First-principles data

According to hybrid DFT (HSE06), a neutral vacancy on the O sublattice (site 1 of 4) in ZrVO4 in C2/m (supercell size: 36 atoms, reference: pure elements) has a formation energy of 5.0 eV.

At the DFT (r2SCAN) level, a neutral N vacancy (next to 3 Ge and 1 Zn) in ZnGeN2 in R3m (28-atom cell, from the pure elements) shows a formation energy of 2.9 eV.

According to PET-OMat-S (machine-learned potential), a neutral Sc antisite on the Ga site in Sc3RhGa2 in P4/mmm (supercell size: 24 atoms, reference: pure elements) (remark: doubtful: it relaxed to a cell whose proportions differ from the given one's by over 8%) has a formation energy of 1.5 eV.

At the r2SCAN+D4 level, neutral interstitial O in GaAl3N3P in Cm (supercell size: 32 atoms, reference: pure elements) shows a formation energy of -1.2 eV.

At the MACE-MPA-0 (machine-learned potential) level, a neutral vacancy on the Sr sublattice in SrCaSSe in R3m (supercell size: 28 atoms, reference: pure elements) shows a formation energy of 4.8 eV.

At the DFT (PBEsol) level, a neutral O interstitial in Al8NP7 in P-4m2 (64-atom cell, from the pure elements) shows a formation energy of -2.1 eV.

According to DFT (r2SCAN), a neutral Ti antisite on the In site in Ti4ZnInO2 in P-6m2 (supercell size: 32 atoms, reference: pure elements) has a formation energy of -0.7 eV.

According to PET-OMat-S (machine-learned potential), a neutral vacancy on the Rh sublattice (14-fold site) in CrRh4Ga3 in R-3m (supercell size: 32 atoms, reference: pure elements) has a formation energy of 1.5 eV.

At the DFT (r2SCAN) level, a neutral La vacancy in MgLaRu in P31m (27-atom cell, from the pure elements) shows a formation energy of 3.6 eV.

At the BEEF-vdW level, a neutral Cl interstitial in Li6PO5Cl in F-43m (52-atom cell, from the pure elements) (remark: doubtful: it includes the strain energy of another functional's geometry) shows a formation energy of 6.8 eV.

At the r2SCAN+SOC level, a neutral vacancy on the Ta sublattice (site 1 of 3) in TiTa3Mo4 in P4/mmm (supercell size: 32 atoms, reference: pure elements) (remark: doubtful: it includes the strain energy of another functional's geometry) shows a formation energy of 4.3 eV.

At the hybrid DFT (HSE06) level, a neutral Ti antisite on the Mo site in Ti3Mo2Al in P4/mmm (supercell size: 24 atoms, reference: pure elements) (remark: doubtful: it includes the strain energy of another functional's geometry) shows a formation energy of 0.0 eV.